| Formula | Space group | System | Functional | Remark | Surface formation energy [J/m²] |
|---|---|---|---|---|---|
| intermetallic Ta<sub>5</sub>Rh<sub>4</sub>Pt | #123 | (101) surface, thickness t = 11.2 Å | BEEF-vdW | doubtful: it includes the strain energy of another functional's geometry | 2.63 |
| hafnium(III) nitride | #194 | (11-20) surface, thickness t = 4.7 Å | DFT (r2SCAN) | - | 2.64 |
| half-Heusler ZrNiGe | #216 | (110) surface, thickness t = 8.2 Å | hybrid DFT (HSE06) | doubtful: it includes the strain energy of another functional's geometry | 2.32 |
| La<sub>2</sub>OSe<sub>2</sub> | #36 | (100) surface, thickness t = 4.2 Å | DFT (PBEsol) | - | 0.64 |
| barium metatantalate | #162 | (10-11) surface, thickness t = 10.7 Å | DFT (PBEsol) | - | 0.67 |
| Ba2PdPH | P21/m | (010) surface, 8.8 Å film | DFT (PBEsol) | - | 0.62 |
| potassium tin tribromide | #63 | (100) surface, thickness t = 8.6 Å | DFT (PBEsol) | - | 0.17 |
| intermetallic CaNbIr<sub>2</sub>Al | #119 | (100) surface, thickness t = 6.2 Å | DFT (PBEsol) | - | 1.73 |
| Sc<sub>2</sub>AsSe | #166 | (11-20) surface, thickness t = 3.8 Å | hybrid DFT (HSE06) | doubtful: it includes the strain energy of another functional's geometry | 1.04 |
| intermetallic CaZnSn | #216 | (110) surface, thickness t = 4.7 Å | PET-MAD-S 1.6 (machine-learned potential) | - | 0.84 |
| intermetallic MoPt | #51 | (110) surface, thickness t = 5.8 Å | DFT (PBEsol) | - | 3.10 |
| intermetallic Zn<sub>2</sub>Al<sub>3</sub> | #164 | (10-10) surface, thickness t = 9.7 Å | hybrid DFT (HSE06) | doubtful: it includes the strain energy of another functional's geometry | 0.93 |
| SnSi<sub>3</sub>CGe<sub>3</sub> | #38 | (010) surface, thickness t = 12.3 Å | DFT (PBEsol) | - | 0.55 |
| TaRu<sub>5</sub>Si<sub>4</sub> (tantalum ruthenium silicide) | #123 | (101) surface, thickness t = 11.4 Å | SG4 | doubtful: it includes the strain energy of another functional's geometry | 3.20 |
| Sr<sub>2</sub>Au<sub>2</sub>Sb (strontium gold antimonide) | #71 | (100) surface, thickness t = 11.4 Å | DFT (PBEsol) | - | 0.73 |
| intermetallic Y<sub>3</sub>Cu | #123 | (110) surface, thickness t = 4.9 Å | DFT-LDA | doubtful: it includes the strain energy of another functional's geometry | 1.18 |
| intermetallic TiTa<sub>2</sub>Mo<sub>6</sub> | #162 | (10-10) surface, thickness t = 13.3 Å | EAM (force field) | - | 2.29 |
| intermetallic Hf<sub>2</sub>Ni<sub>3</sub>CuAl<sub>2</sub> | #156 | (11-20) surface, thickness t = 8.2 Å | PET-OMat-S (machine-learned potential) | - | 1.96 |
| intermetallic La<sub>2</sub>Rh | #166 | (11-20) surface, thickness t = 4.2 Å | hybrid DFT (HSE06) | doubtful: it includes the strain energy of another functional's geometry | 0.94 |
| YTaGe (yttrium tantalum germanide) | #129 | (100) surface, thickness t = 4.0 Å | DFT (PBEsol) | - | 1.90 |
| Ti5O2 | C2/c | (001) surface, 8.0 Å film | hybrid DFT (HSE06) | doubtful: it includes the strain energy of another functional's geometry | 2.22 |
| InGaPSb | #25 | (100) surface, thickness t = 14.7 Å | PET-OMAD-S (machine-learned potential) | - | 0.41 |
| cerium orthoniobate | #15 | (010) surface, thickness t = 16.8 Å | DFT (PBEsol) | - | 1.24 |
| Ca<sub>3</sub>HfZr<sub>2</sub>N<sub>6</sub> (calcium hafnium zirconium nitride) | #12 | (100) surface, thickness t = 21.1 Å | vdW-DF3-opt2 | doubtful: it includes the strain energy of another functional's geometry | 1.20 |